Calculated properties

crystal & functional & remark & log10 of the doping limit per cm³ \\
\hline
Ga-doped Ge (10^20.63 cm⁻³) grown at 700 °C & r²SCAN & in holes, at the solubility limit & 20.82 \\